transition-state theory on optB88-vdW//r²SCAN+rVV10 run on a-SiO₂ with an OH site density of 4.1 sites/nm², reaction O-H* + Ru(dmbd)(CO)3 → O-Ru(CO)3(dmbd·H)* (Ru(dmbd)(CO)3 = tricarbonyl(2,3-dimethylbutadiene)ruthenium) at a full inhibitor layer of bis(dimethylamino)dimethylsilane (bound by SiMe2(NMe2)2 + H* → SiC4H12N* + C2H7N; 2.1 per nm²), 1.45 nm² cell, gas at 10 Pa (remark: not checked against measurements; one patch of a glass that a learned potential made; the product can fall back, so it assumes a further step that takes 1 s; the slab has a lower form; with estimated vibrations) finished: log10 of the net rate per site in s⁻¹, ignoring competing reactions (150 °C) = -24.9, log10 of the net rate per site in s⁻¹, ignoring competing reactions (250 °C) = -20.9, log10 of the net rate per site in s⁻¹, ignoring competing reactions (350 °C) = -19.4